Computed values

| Compound | Symmetry | Case | Method | Remark | Result |
|---|---|---|---|---|---|
| methylated a-SiO2 (SiOCH model) with 2.8 Si-CH3 and 1.4 OH per nm² | - | reaction OH* + FC6H4NH2 → C6H5FN* + H2O, simulation cell cross-section 1.45 nm² | optB88-vdW//r²SCAN+rVV10 | r2SCAN+rVV10 missed its lab check on barriers; one patch of a glass that a learned potential made; the slab may have a lower form | activation barrier (from the adsorbed state) 1.87 eV; transition-state energy (relative to the separated reactants) 0.72 eV |
| BN | No. 216 | shear displacement of 1/2[1-10] across the (111) slip plane, shuffle-set slip, 2×10²⁰ valence-band holes per cubic centimeter | PBEsol on r²SCAN geometries | not checked against measurements | unstable stacking fault energy (relaxed only along the normal) 7064 mJ/m² |
| gaseous ScCl2⁻ | - | anion of: scandium dichloride | ωB97M-V//ωB97X-D3(BJ) | - | ground-state spin multiplicity 1 |
| Mo2C | Pbcn | Co on Mo's site | PBEsol on r²SCAN geometries | not checked against measurements | solution energy (against bulk Co and bulk Mo) 1.14 eV |
| CH3C(C)C(CH2)(CH3)O* + O* → CH3C(C)C(CH)(CH3)O* + OH* on Ru(0001) | - | - | RPBE//rev-vdW-DF2 | - | activation barrier from the separately adsorbed reactants 1.65 eV |
| pristine (100) surface of TiN | - | reaction Mo(PhEt)2 → C16H19Mo* + H* (by C-H scission, on the surface's metal atoms; Mo(PhEt)2 = bis(ethylbenzene)molybdenum) at a full inhibitor layer of butanethiol (bound by BuSH → C4H9S* + ½ H2; 5.6 per nm²), simulation cell cross-section 1.78 nm² | r²SCAN+rVV10 | not checked against measurements; from a constrained structure, not a true saddle; its electronic state is in doubt; the inhibitors move aside, over an unknown barrier; the reference layer relaxed to a lower form | activation barrier (from the adsorbed state) 4.60 eV |
| uncharged aqueous species [Ta(SO4)(OH)3(H2O)2] | - | distorted octahedral, singlet, ligand bound by 1 sulfuryl O; ligand, in any protonation state: sulfate | ωB97M-V/SMD//B3LYP-D4 with no outer waters | - | Wiberg bond order from Ta to the ligand's sulfuryl O 0.67; lowest Wiberg bond order from Ta to hydroxide 1.00; highest Wiberg bond order from Ta to hydroxide 1.03; lowest Wiberg bond order from Ta to water 0.33; highest Wiberg bond order from Ta to water 0.37 |
| alpha-Co | - | Cu_Co | RPBE | this method missed its lab check | change in formation energy at a hydrostatic volume change of -1.5% 20 meV; change in formation energy at a hydrostatic volume change of +1.5% -20 meV; change in formation energy at -2% biaxial strain in the (001) plane 32 meV; change in formation energy at +2% biaxial strain in the (001) plane -44 meV; change in formation energy at -1% strain under uniaxial stress along [100] 5 meV; change in formation energy at +1% strain under uniaxial stress along [100] -6 meV |